Simulation summary

ωB97M-V/SMD//B3LYP-D4 with 12 explicit outer waters and a learned potential's vibrations gives the aqueous conversion of [In(C3H3NS)(H2O)5]³⁺ (octahedral, singlet, ligand bound by 1 ring N) to [In(C3H3NS)(H2O)6]³⁺ (pentagonal bipyramidal, singlet, ligand bound by 1 ring N) (balanced by liquid water; ligand, in any protonation state: thiazole) (remark: not checked against measurements; unsure by about 10 kJ/mol) a standard Gibbs energy change at 25 °C of 25.0 kJ/mol.
CCSD(T)//PBE0-D3(BJ) predicts that the gas-phase reaction TiCl4 + NH3 → TiCl3(NH2) + HCl (remark: not checked against measurements) has a reaction enthalpy ΔHr at T = 298 K of 57.1 kJ/mol.
hybrid DFT (HSE06) gives the vacancy–Ti complex (V_{N}–Ti_{Si}) in β-trisilicon tetranitride (charge -3, spin 1, on the N site with 3 Si at a mean 1.74 Å, about Cs symmetry, nucleus: Si with 4 N at 1.66 to 1.76 Å, 3.3 Å from the atom with the most spin) (remark: the ground state is unsure) a local spin population from Voronoi analysis of 0.005 electrons, a s-projected spin magnetization within the atom's PAW sphere of 0.003 electrons and an atomic p spin population ρp (PAW sphere) of 0.003 electrons.
rev-vdW-DF2 gives Ir(PF3) adsorbed on Si-terminated IrSi(011) (axes b < a < c) a total net Bader charge summed over the adsorbate atoms of -0.66 e, a work function change upon adsorption at one adsorbate per 1.57 nm² of 0.21 eV and a wavenumber of the stiffest harmonic adsorbate mode of 827 cm-1.
r²SCAN+rVV10//rev-vdW-DF2 predicts that AlH2Cl* dissociation to AlHCl* + H* at the (111) surface of copper (remark: the same calculation in rev-vdW-DF2 missed its lab check) has an energy barrier for the surface reaction from the adsorbed initial state of 0.03 eV and an Ea,app (from the gas-phase reactant) of -2.08 eV.
ωB97M-V//PBE0-D3(BJ) gives the gas-phase reaction [Al(NEt2)3]2 → 2 Al(NEt2)3 (remark: not checked against measurements) a ΔH_298K of dissociation of 199.4 kJ/mol, a Gibbs free energy change of the reaction at 298 K and 1 bar of 117 kJ/mol, a Gibbs free energy change of the reaction at 500 K and 1 bar of 65 kJ/mol and a Gibbs free energy change of the reaction at 700 K and 1 bar of 16 kJ/mol.
DFT (r2SCAN) predicts that an extra Sn atom in fluorosilicate glass (SiOF) with 7% F (net charge +2, mean of per-cell minimum-energy sites) (remark: this method missed its lab check; the glass is a bond-switching model) has a NN distance around Sn of 2.33 Å.
r²SCAN with semicore states gives an O atom (bonded to 3 In and 1 Ga at 1.98 to 2.29 Å) in amorphous indium gallium oxide with an atomic In:Ga ratio of 3:1 (sample 3, generated by quenching, no defect introduced) (remark: such values missed their lab check; a learned potential made the glass) a C_Q (e²qQ/h) of ¹⁷O of -1.98 MHz.
transition-state theory with Eckart tunneling on ωB97M-V//ωB97X-D3(BJ) predicts that the gas-phase silylation HfCl4 + SiH2Cl2 → Hf(SiHCl2)Cl3 + HCl (remark: not checked against measurements) has a base-10 logarithm of the limiting high-pressure rate constant k∞ in cm³ molecule⁻¹ s⁻¹ at 100 °C of -41.9, a base-10 logarithm of the limiting high-pressure rate constant k∞ in cm³ molecule⁻¹ s⁻¹ at 200 °C of -36.0, a base-10 logarithm of the limiting high-pressure rate constant k∞ in cm³ molecule⁻¹ s⁻¹ at 300 °C of -32.2 and a base-10 logarithm of the limiting high-pressure rate constant k∞ in cm³ molecule⁻¹ s⁻¹ at 400 °C of -29.5.
ωB97X-D3(BJ) predicts that gaseous InCl(NEt2)⁺ (singlet, cation of: chloro(diethylamido)indium) (remark: the ion is at best metastable) has an In–Cl interatomic distance of 2.213 Å, an In–N interatomic distance of 1.933 Å and a Cl-In-N bond angle of 175 deg.
LAK on r²SCAN geometries predicts that an O atom (bonded to 4 In at 2.09 to 2.32 Å) (the lower in coupling of 2 such) in amorphous form of In2O3 (sample 2, generated by quenching, no defect introduced) (remark: such values missed their lab check; a learned potential made the glass) has a C_Q (e²qQ/h) of ¹⁷O of -1.79 MHz.
hybrid DFT (HSE06) predicts that interstitial N in cubic SrTiO3 (space group Pm-3m) (remark: this charge state isn't settled) has a distance between N and its nearest neighbor O in the +3 charge state of 1.24 Å, a distance between N and its nearest neighbor O in the +2 charge state of 1.34 Å, a distance between N and its nearest neighbor O in the 0 charge state of 1.30 Å and a distance between N and its nearest neighbor O in the -1 charge state of 1.42 Å.